OsSi (Pm-3m, No. 221), isolated [100] nanowire with a diameter of 0.47 nm, made, 4 atoms per repeat, as Os2Si2 / PBEsol on rescaled r2SCAN geometries (remark: not checked against measurements; run without spin, though it may be magnetic) / E − E_bulk per atom at 0 K: 2.095 eV per atom / energy relative to bulk, normalised to the nominal surface area (T = 0 K): 3.10 J m⁻²
argutite (GeO2), Ga_Ge–Ga_Ge complex, charge 0, spin 1, about Cs symmetry, nucleus: O with 1 Ge at 1.93 Å and 2 Ga at 2.04 to 2.06 Å, with the most spin / HSE06 / Np↑ − Np↓ in the atom's PAW sphere: 0.694 electrons
gallium and vanadium co-doped ZrO2, antipolar orthorhombic phase (Pbca), at 3.12% and 3.12% of cation sites, respectively, stress-free, one quasi-random Zr30GaVO64 cell / r²SCAN (remark: not checked against measurements) / shortest pseudocubic lattice parameter: 5.031 Å / length of the middle pseudocubic axis: 5.085 Å / longest pseudocubic lattice constant: 5.246 Å
pristine GaAs(110), surface Ga atom (bonded to 3 As, and to Cl of the adsorbate; 0.5 Å below the adsorbate-free surface's top heavy atom) beside intact adsorbed ZrCl4, coverage 0.74 per nm² / r2SCAN ΔSCF on r2SCAN+rVV10 geometries (remark: its lab check passed, but had no case like this) / XPS chemical shift of Ga 2p3/2 from the substrate component: 0.22 eV / initial-state component of the Ga 2p3/2 binding energy shift with respect to the substrate line: -0.04 eV / screening component of the substrate-referenced gallium 2p3/2 binding-energy shift: 0.26 eV